Calculated properties

Calculations on HI* → H* + I* on CoAl(110) (Al/Co-terminated) with 3.3 I/nm² preadsorbed (0.91 nm² cell) with optB88-vdW//rev-vdW-DF2 (remark: the same calculation in rev-vdW-DF2 missed its lab check on clean surfaces' barriers; the saddle is mainly another motion than the bond's breaking) yield a forward activation barrier from the adsorbed reactant of 0.02 eV and a reverse barrier height, E_b,rev, from products at infinite separation on the surface of 2.41 eV. With RPBE//rev-vdW-DF2, we obtain for the reaction Si2H6* → 2 SiH3* on Si-terminated MnP-type RhSi(011) (axes b < a < c) precovered with 12.6 Si per nm² (1.58 nm² cell) (remark: the search may have missed a lower arrangement of the layer; the reactant is unbound in this method, so this means little) a forward activation barrier from the adsorbed reactant of 0.99 eV. Calculations on decomposition of adsorbed CH₂NH₂ to adsorbed CH₂ and adsorbed NH₂ on the Pt(111) surface with rev-vdW-DF2 (remark: this method missed its lab check) yield a forward activation barrier from the adsorbed reactant of 1.94 eV. Calculations on the decomposition of surface-bound CHCCHCHCCH₂C to surface-bound CCH₂CCHCHCC and hydrogen adatom on Ir(100) with RPBE//rev-vdW-DF2 yield a forward activation barrier from the adsorbed reactant of 1.04 eV. With RPBE//rev-vdW-DF2, we obtain for MoO₂(a) → MoO(a) + O(a) on the Si-terminated (110) face of Mo₅Si₃ (remark: the saddle has no imaginary mode on a rigid slab) a forward activation barrier from the adsorbed reactant of 0.22 eV. Calculations on the dissociation step SiI₃CH₃(a) → CH₃(a) + SiI₃(a) on the Si-terminated (101̄1) slab of hexagonal MoSi₂ with optB88-vdW//rev-vdW-DF2 (remark: the same calculation in rev-vdW-DF2 missed its lab check) yield a forward activation barrier from the adsorbed reactant of 1.60 eV and an energy of the activated complex relative to the reactant in the gas phase of 0.76 eV. Calculations on the dissociation of adsorbed CH₃CH(CH₃)OH into adsorbed CH₃CH(CH₂)OH and H on CH₂CHCH₂-precovered Mo(110) (2.7 CH₂CHCH₂ per nm²) (1.12 nm² cell) with rev-vdW-DF2 (remark: this method missed its lab check on clean surfaces' barriers) yield a forward activation barrier from the adsorbed reactant of 1.01 eV and a transition-state destabilization relative to the clean surface, both energies referenced to the gas (positive = less stable) of 0.63 eV. Calculations on dissociation of adsorbed N₂H₄ into 2 adsorbed NH₂ on Rh(100) with rev-vdW-DF2 (remark: this method missed its lab check) yield a forward activation barrier from the adsorbed reactant of 0.42 eV and an energy of the activated complex relative to the reactant in the gas phase of -1.26 eV. With optB88-vdW//rev-vdW-DF2, we obtain for H₂O(ad) → OH(ad) + H(ad) on EtCp/Ru(101̄5) (EtCp precoverage 1.8 × 10¹⁴ cm⁻²) (1.69 nm² cell) (remark: the same calculation in rev-vdW-DF2 missed its lab check on clean surfaces' barriers) a forward activation barrier from the adsorbed reactant of 0.61 eV and a reverse barrier height, E_b,rev, from products at infinite separation on the surface of 1.45 eV. With r2SCAN+rVV10//rev-vdW-DF2, we obtain for the reaction cyclo[CH(SiH2)CHCHCHCH]* → cyclo[CH(SiH)CHCHCHCH]* + H* on Si/Ti-terminated Ti5Si3(0001) (remark: the same calculation in rev-vdW-DF2 missed its lab check; run without spin, with rev-vdW-DF2's change with spin added; the program warned about an electronic state; the barrier may be too low, as DFT didn't follow the whole path) a forward activation barrier from the adsorbed reactant of 0.78 eV. With RPBE//rev-vdW-DF2, we obtain for hydrogen transfer from adsorbed SiH₄ to the Si-terminated HfSi(210) surface (b < c < a setting) to form adsorbed SiH₃ a forward activation barrier from the adsorbed reactant of 0.23 eV and an energy of the activated complex relative to the reactant in the gas phase of -0.35 eV. Calculations on the reaction Ti(N(CH3)2)2Cl2* → Ti(N(CH3)2)Cl2* + N(CH3)2* on Al-terminated Al3Ti(110) precovered with 8.6 Cl per nm² (1.4 nm² cell) with optB88-vdW//rev-vdW-DF2 (remark: the same calculation in rev-vdW-DF2 missed its lab check on clean surfaces' barriers; the surface itself rearranges; the program warned about an electronic state; may include a further rebuilding of the surface; the layer is metastable; only an estimate, as no saddle converged) yield a forward activation barrier from the adsorbed reactant of 3.48 eV and an energy of the activated complex relative to the reactant in the gas phase of 2.59 eV.